Simulation summary

Task: estimate the vdW-DF2 result for GaMe3-adsorbed clean Nb(110) slab (molecular adsorption, coverage 0.81 nm⁻²) (remark: at best metastable, as a reacted form is lower in r2SCAN+rVV10).
Answer: shortest bond from adsorbate Ga to surface Nb 2.84 Å

Q: What does ωB97M-V//ωB97X-D3(BJ) give for the gas-phase dissociative electron attachment e⁻ + YPhCl2 → YPhCl⁻ (rearranged) + Cl (remark: not checked against measurements)?
A: The reaction threshold energy from thermochemistry at 0 K is 4.22 eV.